formula  symmetry  system  theory  remark  result
LaCr2P2  I4/mmm, No. 139  (101) slab, 7.1 Å film  PBEsol  -  work function 4.30 eV
ZnHfN2  P3m1, No. 156  (11-20) slab, 9.7 Å film  r²SCAN+rVV10  -  ionization energy 4.56 eV
Cs2PoAt6  Fm-3m  -  r²SCAN+D3(BJ)  doubtful: it includes the strain energy of another functional's geometry  energy of formation -1.11 eV/atom
CuTi4InSe8  I-4m2, No. 119  neutral Se vacancy (next to 1 Cu and 3 Ti), 28-atom cell, from the pure elements  BEEF-vdW  doubtful: it includes the strain energy of another functional's geometry  defect formation energy 2.71 eV
Cu4Zn8Sn  C2/m, No. 12  Al atom occupying a Zn lattice site (14-fold site), 1 in 16  r2SCAN  -  substitution energy -0.09 eV
CoPt4Cu5  P-1, No. 2  -  PBEsol  -  volume 12.9 Å³/atom
Ir2Co5  C2/m, No. 12  (001) slab, 11.2 Å film  mTASK  -  net moment 1.81 μB/atom
TaPt2  -  (001) film, about 10 Å thick, with Ag for the outermost Pt  HSE06  -  work function 4.94 eV
Ga5PSb4  Imm2, No. 44  (100) slab, 8.5 Å film  r2SCAN  -  surface energy 0.57 J/m2
LaPdAl11  P-1  neutral Al vacancy (next to 9 Al, 2 La and 1 Pd), 26-atom cell  r2SCAN  -  mean outward shift of the defect site's first shell of neighbours -0.034 Å; largest shift of a host atom 0.173 Å
LaInO3 (lanthanum indium oxide)  P21/m, No. 11  (010) slab, 8.2 Å film  HISS+SOC  -  electron affinity 1.94 eV
Sb2AsS2  C2/m, No. 12  Ag atom occupying a Sb lattice site (3-fold site), 1 in 12  r²SCAN+D3(BJ)  -  lattice constant a 10.96 Å; lattice constant b 3.906 Å; lattice constant c 12.46 Å; mean distance from the doped site to its 3 nearest neighbours 2.649 Å; change in volume per atom -1.327 %
La2ScGe2  P4/mbm  -  HSE06  doubtful: it includes the strain energy of another functional's geometry  energy of formation -0.91 eV/atom
Ca2Au4AgAl3  P-4m2, No. 115  neutral Au vacancy (site 1 of 3), 30-atom cell, from the pure elements  HSE06  doubtful: it includes the strain energy of another functional's geometry  defect formation energy 1.05 eV
Na3CrO4  I-42m, No. 121  (100) slab, 5.0 Å film  PBEsol  -  ionization energy 1.89 eV
SnGe2Se2Te  P3m1, No. 156  -  HSE06  -  calculated widest gap near the Fermi level 0.510 eV; calculated gap between filled and empty levels 0.510 eV